Computed values

Within DFT-r2SCAN, Rh replacing Sn (RhSn) in cassiterite (tin dioxide) (charge -1) is found to have an average net Bader charge of 2 oxygen atoms at a distance of 2.0 Å from the defect centre of -1.18 e, an average net Bader charge of 4 oxygen atoms at a distance of 2.1 Å from the defect centre of -1.19 e, an average net Bader charge of 2 tin atoms at a distance of 3.2 Å from the defect centre of 2.56 e, an average net Bader charge of 4 oxygen atoms at a distance of 3.6 Å from the defect centre of -1.29 e and an average net Bader charge of 3 tin atoms at a distance of 3.7 Å from the defect centre of 2.56 e.
Within ωB97M-V/SMD//B3LYP-D4, the intermediate in the aqueous cleavage of the Si-O bond of Si(OH)2-O in the ring Si(OH)2O(Si(OH)2O)3 (a cluster model of SiO2) by water (helped by H3PO4) (3 further explicit waters, etchant at 1 mol/L, associative path; at this point: adduct) is found to have a Si–O(leaving group) Wiberg bond index of 0.59, a charge of the central Si in Knizia's intrinsic atomic orbital scheme of 1.89 e and a partial charge on the leaving oxygen from intrinsic atomic orbital analysis of -1.03 e.
Within r2SCAN on HSE06 geometries, C on O's site next to interstitial H in HfZrO4 (Pc) (polar orthorhombic phase, Hf and Zr in alternate (001) planes, charge 0, spin 1/2, on the O site with 2 Hf and 1 Zr at a mean 2.11 Å, about C1 symmetry, nucleus: H with 1 C at 1.10 Å, 1 Zr at 2.43 Å and 2 Hf at 2.48 to 2.54 Å, part of the defect, 1.1 Å from the atom with the most spin) (remark: this charge is never the stable one) is found to have a ¹H isotropic hyperfine coupling constant of -20.6 MHz, a T(¹H) (A∥ = A_iso + 2T) of -16.0 MHz and an integrated spin magnetization in the atom's Voronoi volume of 0.055 electrons.
a ferroelectric Pca2_1 Hf0.5Zr0.5O2(111) film sandwiched between Ru(0001) electrodes under short-circuit conditions (6 cation planes thick, ordered alloy, hcp Ru strained to fit the film, abrupt single-domain model, polarization counted from cubic fluorite, with 1/4 O added for each outermost cation at its top interface, at the bottom electrode) was studied in TASK on r2SCAN+rVV10 geometries (remark: the same calculation in r2SCAN+rVV10 missed its lab check; includes any change in the interface's bonding), where its ΔφBn on switching P from pointing toward the electrode to pointing away from it equals -0.22 eV.
gaseous CrO(OH)⁻ (quintet, anion of: hydroxooxochromium) was studied in ωB97M-V//ωB97X-D3(BJ), where its triplet energy relative to the quintet (without ZPE) equals 0.19 eV.
C on S's site beside a vacancy of S across the layer in free-standing monolayer 2H-MoS2 was studied in rev-vdW-DF2, where its lowest-energy charge state for a mid-gap Fermi level equals 0.00 e.
the gas-phase dipolar dissociation e⁻ + Ni(CO)(PH3) → Ni(CO)⁻ + PH3⁺ + e⁻ was studied in CCSD(T)//ωB97X-D3(BJ) (remark: not checked against measurements; some of this molecule's thresholds have a large triples correction), where its thermochemical onset at 0 K equals 10.67 eV.
Within ωB97X-D3(BJ), the gas-phase abstraction Ru(cymene)(chd) + OH → Ru(cyclo[C(C(CH3)2)CHCHC(CH3)CHCH])(chd) + H2O (chd: 1,3-cyclohexadiene, cymene: p-cymene) is found to have a molar activation entropy from infinitely separated reactants along the doublet reaction path at 1 bar and 298 K of -145.7 J/(mol K) and a ZPE correction to the doublet barrier height measured from the isolated reactants of -3.2 kJ mol⁻¹.
Within rev-vdW-DF2, the F-transfer step from adsorbed SiH2F2 to the Ir(211) surface, SiH2F2* → SiH2F* + F* (remark: this method missed its lab check; it probably has a faster way to split) is found to have a transition-state energy relative to the adsorbed reactant of 0.65 eV and an ETS − E(gas-phase reactant) of 0.34 eV.
gaseous IrO(OH)2 (name: dihydroxooxoiridium) was studied in binary-encounter-Bethe (BEB) theory on Hartree-Fock orbitals with an ωB97M-V threshold (remark: not checked against measurements; Hartree-Fock's electronic state may differ from DFT's), where its total electron ionization (EI) cross-section maximum equals 9.38 Å² and its electron impact energy at maximum σ_ion equals 94 eV.
Within LAK + Boltzmann transport, C54 TiSi2(001) with 8.3 O atoms per nm², deposited at random and annealed (mean of 2 samples, 157 Å² surface cell, with a the shortest axis and c the longest) (remark: the same calculation in r2SCAN missed its lab check on pure metals; the bare face reconstructs in this cell) is found to have a non-specularity 1 − p of electron scattering (0 if specular) of 0.811, an excess resistivity × film thickness per surface, thick-film limit, mean over current directions of 13.28 μΩ cm nm, a Δρ·d per surface, thick-film limit, I ∥ [100] of 14.42 μΩ cm nm and a Δρ·d per surface, thick-film limit, I ∥ [010] of 12.11 μΩ cm nm.
Within transition-state theory on r2SCAN+rVV10, the reaction [C6H5N]H* + Hf(NMe2)4 → [C6H5N]Hf(NMe2)3* + HNMe2 (Hf(NMe2)4 = tetrakis(dimethylamido)hafnium) at a full inhibitor layer of aniline (bound by aniline → C6H6N* + ½ H2; 2.0 per nm²), less one molecule per cell, on bare Co(0001) surface (1.47 nm² cell, gas at 10 Pa) (remark: not checked against measurements; with estimated vibrations) is found to have a lg(k_des/s⁻¹) for gaseous product desorption, T = 250 °C of 12.2 and a decadic logarithm of the reaction probability per incident molecule at 250 °C of -2.4.